Calculated properties

* gas-phase dissociative electron attachment e⁻ + Zr(NMe2)3(OSiH3) → Zr(NMe2)3⁻ + SiH3O: B2GP-PLYP-D3(BJ)//ωB97X-D3(BJ) (remark: not checked against measurements) thermodynamic threshold energy at 0 K 5.80 eV
* gallium zinc oxide (amorphous, 1 Ga per 2 Zn), O atom (bonded to 2 Ga and 1 Zn; 2.67 Å from the defect) at an O vacancy with one H 3.8 Å away (charge -1; as H on metal; the missing O was bonded to 2 Ga and 1 Zn; the metals nearest to the vacant site are Zn at 1.7 Å, Ga at 1.8 Å, Zn at 2.1 Å, Zn at 2.4 Å and Zn at 2.8 Å): HSE06 on r²SCAN geometries (remark: such values missed their lab check; a learned potential made the glass; metals trap two of the electrons, and in HSE06 such forms are almost never as stable as charge +1) ¹⁷O QCC (C_Q) 4.31 MHz
* 4H-carborundum, Hg(Si), 4H polytype, charge +1, spin 3/2, on the hexagonal site of Si, about C3v symmetry, nucleus: Si with 4 C at 1.86 to 1.88 Å, 1.86 Å from the atom with the most spin, mean of 3 alike, the lower in isotropic coupling's size of 2 such: DD-PBE0 on HSE06 geometries local spin population from Voronoi analysis 0.010 electrons
* bare (100) surface of ZrN, ordered monolayer of the carboxylic acid C13H26O2 (R-COOH → RCOO* + ½ H2, R = dodecyl), packing density 3.18 molecules/nm², 1 per supercell: BEEF-vdW on rev-vdW-DF2 geometries (remark: not checked against measurements) reaction energy per molecule relative to the uncoated surface and gas-phase molecules (negative = favorable) -3.63 eV, bare-surface work function Φ0 2.71 eV
* freestanding (-111)-oriented monoclinic ZrO2 (P21/c) thin film with a thickness of 6 cation layers, no surface passivation, Mg incorporated on Zr sites of the uppermost cation layer, 1 per 44 Å² cell along with 1 oxygen vacancy: r²SCAN+rVV10 (remark: not checked against measurements) mean change on doping in the bond vectors of cation layer 1, counted from the face near the dopants 0.45 Å, mean change on doping in the bond vectors of cation layer 2, counted from the face near the dopants 0.10 Å, mean change on doping in the bond vectors of cation layer 3, counted from the face near the dopants 0.04 Å, mean change on doping in the bond vectors of cation layer 4, counted from the face near the dopants 0.02 Å, mean change on doping in the bond vectors of cation layer 5, counted from the face near the dopants 0.01 Å, mean change on doping in the bond vectors of cation layer 6, counted from the face near the dopants 0.01 Å
* zinc-blende Si0.5Ge0.5, V(Si)-O(i) pair, ordered-alloy cell, N↑ − N↓ equivalent to 1 μB with defect charge -1 and 0 μB with defect charge -2: HISS + one-dimensional multiphonon theory with HSE06 coupling (remark: the same atoms are lower as another defect; such values missed their lab check badly, and real capture can be far faster) electron capture cross-section σn at 300 K via direct multiphonon emission, defect charge q = -1 before capture 2.1e-16 cm²
* Li-doped wurtzite ZnO with 4.17% cation substitution and compensating O vacancies on 2.08% of O sites, cell and ions relaxed to zero stress, single Zn46Li2O47 SQS cell: r2SCAN (remark: the same calculation in r2SCAN+rVV10 missed its lab check) in-plane optical dielectric constant (perpendicular to c) 4.26, ε∞ parallel to c 4.30
* (101) face of alpha-cristobalite SiO2 carrying 4.9 hydroxyls per square nanometre as single silanols, B atom (in BCl; bonded to Cl, and to 2 O of the surface) of the adsorbed product of the step O-H* + O-BCl2* → (O)2BCl* + HCl (earlier: BCl3 binds at O-H and loses Cl as HCl), surface coverage 0.61 nm⁻²: r²SCAN on r²SCAN+rVV10 geometries (remark: the product may have lower forms) ground-state Bader charge of B 2.30 e, q_Bader(B) with the core hole (hole charge included) 1.71 e, extra electrons in the adsorbate's Bader volumes with the core hole relative to the ground state (overestimate of charge transfer) 0.85